With ωB97M-V/SMD//B3LYP-D4, we obtain for the intermediate in the aqueous cleavage of the Si-N bond of Si(NH2)3-N(SiH3)2 (a cluster model of silicon nitride) by water (helped by F⁻) (3 further explicit waters, etchant at 1 mol/L, associative path; at this point: adduct) a Si-N Wiberg bond order (bond to the leaving group) of 0.60, an IAO partial charge of the central Si of 1.71 e, a net atomic charge of the leaving N from IAO population analysis of -1.32 e and a Si-O Wiberg bond order (new bond) of 0.67. With r2SCAN-D4//ωB97X-D3(BJ), we obtain for O atom loss from gaseous Ta(O)H to form TaH (remark: not checked against measurements; includes a large, rough spin-orbit shift; a ground state's spin is unsure) a dissociation energy at 0 K of 8.29 eV.